Ga3Al4P7 in R3m, R3m order with 14% unlike pairs by HSE (remark: doubtful: it includes the strain energy of another functional's geometry) -> energy relative to the R3m ordering with 43% unlike pairs -1.132 meV/atom